r2SCAN+U gives a low-temperature 4H-strontium manganese trioxide(010) slab (outermost layer a half-occupied layer of Sr2O2, subsurface 2 O, from the bulk band edges) a VBM depth below vacuum of 4.92 eV.
DD-RSH-CAM predicts that N on S's site in Tb3CuSnS7 (P63) (site 2b at 1/3 2/3 0.81) (remark: further charges may be stable; 4f levels left out) has a charge-state transition level (0/-) referenced to the VBM of 1.53 eV and a charge-state transition level (0/-) under the CBM of 1.43 eV.